Crystal, Space group, System, Functional, Ionization energy [eV]
SrGeTeO6, P312, (2-1-12) surface, r²SCAN+rVV10, 6.65
cubic double perovskite strontium aluminum tantalate, -, (311) face, DFT (r2SCAN), 5.15
rock-salt YN, Fm-3m, (100) surface, DFT (r2SCAN), 3.32
Mg₂Cd₂Te₃Se, P4̄m2, (114) face, r²SCAN+rVV10, 5.80
CdIn₂GeN₄, Pmn2₁, (110) face, r²SCAN+rVV10, 5.32
Mg₂CdTeSe₂, P6₃mc, (101̄0) face, r²SCAN+rVV10, 5.47
zincblende beryllium polonide, -, (110) face, DFT (r2SCAN), 4.91
KNa3WO5, C2/m, (001) surface, DFT (r2SCAN), 4.09
SrLaO₂(O₂), Amm2, (100) face, r²SCAN+rVV10, 4.84
SrB₄Se₇, Pmn2₁, (010) face, DFT (r2SCAN), 4.87
stannite Ag2CdGeSe4, I-42m, (001) surface, r²SCAN+rVV10, 5.26
columbite-type magnesium niobate, -, (010) face, r²SCAN+rVV10, 7.79
delafossite copper aluminum oxide, R3̄m, (011̄2) face, r²SCAN+rVV10, 4.79
Ag₃SnTe₃, P2₁/c, (100) face, DFT (r2SCAN), 5.37
Gd2HgS4, I-42d, (110) surface, DFT (r2SCAN), 6.44
Tl₂Cu₂GeTe₄, Ibam, (110) face, DFT (r2SCAN), 4.64
Pd₂Se₃, Pmmn, (001) face, r²SCAN+rVV10, 4.89
TaO2, P21/c, (001) surface, DFT (r2SCAN), 4.51
Ca₃MoO₆, R3̄, (213̄4) face, DFT (r2SCAN), 4.56
Hg₃CdS₄, I4̄2m, (001) face, r²SCAN+rVV10, 5.83
MoSI, F-43m, (100) surface, DFT (r2SCAN), 5.20
CaS3O10, P21/c, (001) surface, DFT (r2SCAN), 8.87
La₇YAg₈O₁₆, P1̄, (12̄1) face, DFT (r2SCAN), 4.86
Cu₂MoO₅, C2/m, (101̄) face, DFT (r2SCAN), 6.65
SrGd₂BeO₅, Pnma, (021) face, DFT (r2SCAN), 4.78
Sb₂OSe₂, C2/m, (100) face, r²SCAN+D4, 5.26
L-SbOF, Pnma, (101) surface, r²SCAN+rVV10, 5.81
Al₂GeS, I4̄2d, (110) face, DFT (r2SCAN), 5.22
magnesium metavanadate (MgV₂O₆), C2/m, (201̄) face, DFT (r2SCAN), 8.77
Zr2TiO6, P42/mnm, (110) surface, r²SCAN+rVV10, 7.63
Sc₂GeSe₄, Fd3̄m, (111) face, r²SCAN+rVV10, 4.38
Bi₂TeS₅, P2₁/m, (100) face, r²SCAN+rVV10, 5.73